the gas-phase ion-pair formation e⁻ + AsO2I → AsO2⁻ + I⁺ + e⁻ was studied in ωB97M-V//ωB97X-D3(BJ) (remark: not checked against measurements), where its thermochemical threshold energy at 0 K equals 8.17 eV.
An O atom (bonded to 1 In, 1 Ga and 1 Zn; 3.08 Å from the defect) at an O vacancy (charge +2; the missing O was bonded to 2 In and 2 Ga; nearest metals Ga at 2.0 Å, Ga at 2.3 Å, In at 2.5 Å, In at 2.5 Å and Ga at 3.0 Å) in amorphous InGaZnO4 (cooled at 3 K/ps) was studied in r²SCAN (remark: such values missed their lab check; a learned potential made the glass), where its quadrupole coupling C_Q of ¹⁷O equals 5.13 MHz and its field-gradient asymmetry η equals 0.62.
the gas-phase dissociative ionization e⁻ + GeEtCl3 → GeEtCl2⁺ + Cl + 2 e⁻ was studied in ωB97M-V//ωB97X-D3(BJ) (remark: not checked against measurements), where its thermochemical threshold energy at 0 K equals 11.53 eV.
Within r2SCAN-D4//ωB97X-D3(BJ), gaseous Ge(SiCl3)Cl3 (name: trichloro(trichlorosilyl)germane) (remark: not checked against measurements) is found to have an adiabatic ionization energy of 9.67 eV, a vertical electron affinity of 0.54 eV, an adiabatic electron affinity of 1.96 eV and an anion vertical detachment energy of 3.64 eV.
Within PBEsol ΔSCF on r2SCAN+rVV10 geometries, an O atom (in CO; bonded to C, and to Ta of the surface) of reacted CO (turned into CNO (with N from the slab, on Ta)) on bare, distorted (100) surface of cubic TaN (areal coverage of 0.65 per square nanometer) (remark: its lab check passed, but had no case like this; the thin slab distorts; the surface is metastable, as it has a lower form; includes a rearrangement of the slab; the slab is probably too thin, so it may be 0.4 eV off; other products may be lower) is found to have a core-level O 1s binding energy (from the Fermi level, calibrated to one measured line) of 533.54 eV.
Within HISS, a native Si interstitial in 4H-SiC (spin-polarized, total moment 0 μB at charge state +4 and 1 μB at charge state +3, not the lowest-energy structure but a metastable one at charge state +4) (remark: one charge is never the lowest (negative U); an unsure charge correction; this method missed its lab check) is found to have a transition level above valence band (+4/+3) of 0.25 eV and a transition level below conduction band (+4/+3) of 3.43 eV.
Within PBE0-D3(BJ)//ωB97X-D3(BJ), the reactant complex (RC) of the oxidative addition Co(CO)2(NO)(g) + HI(g) → CoHI(CO)2(NO)(g) (singlet spin state) (remark: not checked against measurements; spin-contaminated) is found to have an enthalpy at 298 K relative to the separated reactants of -51.8 kJ/mol.
Within r²SCAN, polar orthorhombic (space group No. 29) HfO2 co-substituted with Y (12.5% of cation sites) and Ti (6.25% of cation sites) plus compensating O-site vacancies (3.12% of O sites) (cell and ions relaxed to zero stress, single Hf26Y4Ti2O62 SQS cell, single-domain state, 1 along the long axis, 3 along P measured from the fluorite phase) (remark: not checked against measurements; the polar phase is strongly distorted) is found to have an elastic constant C44 of 77 GPa, an elastic constant C55 of 68 GPa and an elastic constant C66 of 91 GPa.
Within PBE0-D3(BJ)//ωB97X-D3(BJ), the IrCl2Br⁺ + Br + 2e⁻ channel in electron ionization of gaseous IrCl2Br2 (remark: not checked against measurements; a ground state's spin is unsure) is found to have a thermochemical threshold energy at 0 K of 11.15 eV.
An O atom (bonded to 1 Ga and 3 Zn at 1.89 to 2.06 Å) in gallium zinc oxide (amorphous, 1 Ga per 1 Zn) (quenched sample no. 1, free of defects) was studied in LAK on r2SCAN geometries (remark: such values missed their lab check; a learned potential made the glass), where its quadrupole coupling C_Q of ¹⁷O equals 1.67 MHz.
The band of the Mo-F stretch of F bonded to Mo (mixed with the bend of OH bonded to two Al; the lower in wavenumber of 2 such; one mode per cell) at the reacting site before the step O-H* + O-MoF5* → (O)2MoF4* + HF (earlier: MoF6 binds at O-H and loses F as HF) on hydroxylated α-Al2O3(0001) surface with 15.3 bridging OH groups per nm² (cell area 1.4 nm²) was studied in PBEsol (remark: such values missed their lab check in r2SCAN+rVV10; less sure, as it couples to atoms that were held), where its harmonic wavenumber equals 561 cm-1.
Within r2SCAN+rVV10, the reaction Si-O + H2 → Si-H + H-O of one molecule with one Si-O bond in Si42C10O64 model of amorphous silicon oxycarbide containing 9 at.% carbon and no hydrogen (min. found across such bonds) (remark: this method missed its lab check on reaction energies; the glass is a bond-switching model) is found to have a reaction energy (from the free gas and the empty glass, negative if favourable) of -0.44 eV.
Within harmonic transition-state theory on RPBE//rev-vdW-DF2, the reaction Cu(dmap)* → Cu* + dmap* on Al-terminated θ-CuAl2(001) (dmap: 1-dimethylamino-2-propoxide) (remark: the surface itself rearranges; the saddle has no imaginary mode on a rigid slab) is found to have a log10 of the backward rate constant in s⁻¹ (300 °C, per site at unit coverages) of 9.0.
Within HSE06, Zn in an interstitial position in 1T-HfS2 [P-3m1, no. 164] (μi = μi(pure element) for every species) (remark: a lower state may be missing; not checked against measurements) is found to have a formation energy with Fermi level in mid gap of -0.77 eV, a most stable charge with Fermi level in mid gap of 2 e and a formation energy with Fermi level at valence band top (charge +2) of -2.60 eV.
Within harmonic transition-state theory on rev-vdW-DF2, Ti(CH3C(CH2)CH3)F3* → TiF3* + CH3C(CH2)CH3* on the Al-terminated γ-TiAl(110) surface (remark: this method missed its lab check on barriers) is found to have a log10 of the forward rate constant in s⁻¹ (200 °C) of 4.4, a log10 of the forward rate constant in s⁻¹ (300 °C) of 5.8, a log10 of the forward rate constant in s⁻¹ (400 °C) of 6.7 and a log10 of the backward rate constant in s⁻¹ (300 °C, per site at unit coverages) of 6.7.
Within CCSD(T)//ωB97X-D3(BJ), the ionizing electron collision that splits a free NbBr molecule to give Br + Nb⁺ + 2e (remark: not checked against measurements; includes a large, rough spin-orbit shift; an atom's spin-orbit lowering may be too small) is found to have a thermochemical threshold energy at 0 K of 10.65 eV.